Computed values

Within HISS, an O vacancy beside 2 Y dopants that replace 2 Hf near the m-HfO₂(001)/amorphous SiO₂ interface (at a depth of 0.2 Å in monoclinic HfO₂ from interface 1) (remark: one site in one model; the defect moves or rebonds away from this site; the same calculation in HSE06 missed its lab check) is found to have a (0/-2) charge transition level above the VBM of monoclinic HfO₂ of 5.96 eV.